Simulation summary

* amorphous-phase Nb2O5, reaction Nb-O + H2S → Nb-SH + H-O of one molecule with one Nb-O bond, at one 1.94 Å bond picked as typical, with the attacked Nb bonded to 7 O, and the leaving O to 2 Nb at an angle of 166° to the bond, with the molecule beside it, before it reacts: r2SCAN+rVV10 (remark: a learned potential made the glass) Bader atomic charge Q of the attacked niobium centre 2.78 e, q_Bader(leaving O) -1.09 e, Bader charge of the sulfur from the molecule 0.09 e, Bader charge q(H) of the transferred atom 0.00 e